First-principles data

pristine ruthenium (0001) substrate, surface Ru atom (bonded to 9 Ru, and to N of the adsorbate; 0.1 Å above the adsorbate-free surface's top heavy atom; one of 3 alike) beside intact adsorbed Ta(NtBu)(NEt2)3, coverage 0.63 per nm²; PBEsol ΔSCF on r²SCAN+rVV10 geometries (remark: its lab check passed, but had no case like this); core-level Ru 3d5/2 binding energy (from the Fermi level, calibrated to one measured line): 279.83 eV; core-level Ru 3d5/2 binding-energy shift (relative to the substrate's own line): -0.16 eV
AlSb in F-43m, no. 216, lithium at an interstitial site; r²SCAN+rVV10 with HSE06 band edges (remark: a lower state may be missing); highest stable charge: 1 e; lowest stable charge: 0.00 e
a Si vacancy near the interface of SiO2 on Si0.75Ge0.25(110) strained to Si, 8.7 Å into the Si0.75Ge0.25 from interface 1, at a site bonded to 4 Si; r2SCAN meta-GGA (remark: one site in one model; one charge is only metastable; a nearby site is lower; a lower state of another sort isn't counted; not converged with the cell's size; the same calculation in HSE06 missed its lab check); transition level above valence band of Si0.75Ge0.25 (+2/+1): -0.44 eV; transition level above valence band of Si0.75Ge0.25 (+1/0): -0.31 eV
alpha-Al2O3 in R-3c, Co on Al's site, charge -2, spin 1, about C3 symmetry, nucleus: Co with 6 O at 2.04 to 2.18 Å, part of the defect and with the most spin; DD-PBE0 on HSE06 geometries (remark: not checked against measurements); quadrupole coupling eQVzz/h of ⁵⁹Co: 6.07 MHz
WS$_2$, S recoil, 2H polytype, bonded to 3 W, 150-atom cell at 0 K, at r2SCAN+rVV10's lattice, kicked along [0.7 0.3 -1 0.48], 31° from pointing at a bonded neighbour, on a line that passes 0.8 Å from the S atom 4.4 Å ahead; r²SCAN molecular dynamics; farthest excursion of the struck atom (after a recoil of 29.7 eV): 2.96 Å; farthest excursion of the struck atom (after a recoil of 35.7 eV): 2.51 Å; farthest excursion of the struck atom (after a recoil of 42.8 eV): 2.85 Å; farthest excursion of the struck atom (after a recoil of 51.4 eV): 5.84 Å; farthest excursion of the struck atom (after a recoil of 56.3 eV): 7.05 Å; farthest excursion of the struck atom (after a recoil of 61.6 eV): 6.92 Å
Ir in Fm-3m, no. 225, cleavage fracture on a (111) plane decorated with La_Ir substitutional defects, 3.91 La per nm² or 1 per 4 primitive cells of the plane, neutral cell, cut between atomic planes 2.22 Å apart; r2SCAN meta-GGA (remark: not checked against measurements; r2SCAN probably overstates the clean faces' magnetism); relaxed work of separation (both faces together): 2.39 J/m²
AlN(10-10) fully covered with Al–NH$_2$ and N–H groups (one adsorbate per top-layer Al or N), band of the rock of NH2 bonded to Al and Hf (one mode per cell) at the reacting site after the step N-H* + HfCl4 → N-HfCl3* + HCl, 0.9 nm² cell; r²SCAN+rVV10 (remark: noisy force constants; the product may have lower forms; less sure, as it couples to atoms that were held); harmonic wavenumber: 588 cm-1
aqueous conversion of [WO2(C4H4O5)(OH)]⁻ (distorted octahedral, singlet, ligand bound by 1 alcohol O and 2 carboxyl O, protonated at carboxyl O) to [WO(C4H3O5)(OH)2]⁻ (octahedral, singlet, ligand bound by 1 alcohol O and 2 carboxyl O), balanced by liquid water; ligand, in any protonation state: L-malate; r²SCAN-D4/SMD//B3LYP-D4 with no outer waters (remark: not checked against measurements); standard Gibbs energy change at 25 °C: -0.1 kJ/mol
MgZn$_7$Se$_8$ in F-43m, no. 216, nickel at the zinc position, an ordered alloy, on the 24g site with 4 Se neighbours at a mean 2.46 Å; HSE06 hybrid DFT (remark: this method missed its lab check on levels); emission width at 300 K (hole capture at charge -1): 0.26 eV
bixbyite In$_2$O$_3$ in Ia-3, no. 206, osmium at the indium position, charge +3, spin 1, on the In site with 6 O at a mean 2.19 Å, about C2 symmetry, nucleus: O with 1 Os at 2.08 Å and 3 In at 2.16 to 2.30 Å, 2.08 Å from the atom with the most spin, mean of 2 alike; HSE06 hybrid DFT; net p spin on the atom (in its PAW sphere): 0.002 electrons
amorphous InGaZnO4 with 6.9 OH per nm², band of the symmetric Mo-O stretch of O bonded to Mo (one mode per cell) at the reacting site after the step O-H* + MoO2Cl2 → O-MoO2Cl* + HCl, 1.2 nm² cell; r²SCAN+rVV10 (remark: one small patch, and a learned potential made the glass; the product may have lower forms); mean length of the stretching bonds: 1.699 Å; Cartesian force constant between the bond's two atoms (along the bond): 45.2 eV/Å²
bare, unpassivated NiSi(010) (space group No. 62, Pnma setting, b shortest), Hf atom (in HfI2; bonded to 2 I, and to 3 Si and 3 Ni of the surface) of reacted HfI4 (split into HfI2 (on Ni and Si), I (on Ni) and I (on Si)), coverage 0.89 per nm²; r²SCAN ΔSCF on r²SCAN+rVV10 geometries (remark: its lab check passed, but had no case like this; the thin slab distorts; the surface is metastable, as it has a lower form; its calibration, in a metal, may not carry over; other products may be lower; less sure for a transition metal in a compound); core-level Hf 4f7/2 binding energy (from the Fermi level, calibrated to one measured line): 14.93 eV
the first intermediate in the aqueous cleavage of the Si-O bond of Si(OH)F2-OSiH3 (a cluster model of SiO2) by acid hydrolysis with H3O⁺, 2 further explicit waters, etchant at 1 mol/L, associative path; at this point: adduct; ωB97M-V/SMD//B3LYP-D4; Si-O Wiberg bond order (bond to the leaving group): 0.72; intrinsic atomic orbital charge on the central Si: 2.00 e; intrinsic atomic orbital charge on the leaving O: -1.03 e
wz-ZnO(10-10) (bare, then O exchanged for 2 F, 4.5/nm²), recoil ejection of ZnF from the surface, kick along the outward normal to the group ZnF as a whole with ligands that it shared with its neighbours, which has 1 Zn-O, 4 Zn-F and 1 F-Zn bonds to the surface and whose Zn lies 0.88 Å below the highest atom, 1.34 nm² cell at 0 K, one trajectory after a recoil of 7.219 eV; r²SCAN molecular dynamics (remark: may be off, as the trajectory didn't conserve energy well); gain in potential energy (at 129.2 fs): 3.98 eV; gain in potential energy (at 164.12 fs): 4.56 eV; gain in potential energy (at 199.18 fs): 5.46 eV; gain in potential energy (at 235.18 fs): 5.47 eV
RuCl4 + SiHCl3 → Ru(SiCl3)Cl3 + HCl (silylation, gas phase); r²SCAN-D4//ωB97X-D3(BJ) (remark: not checked against measurements; a ground state's spin is unsure); reaction enthalpy at 298 K: -40.1 kJ/mol
Ni$_2$Si in Pnma, no. 62, lanthanum diffusing by the vacancy mechanism, on Ni's site, paired with a vacancy of Ni, axes b < a < c; r2SCAN meta-GGA (remark: this method missed its lab check; the whole cell distorts, so it may depend on the cell's size); activation energy of diffusion at a fixed vacancy concentration: 0.59 eV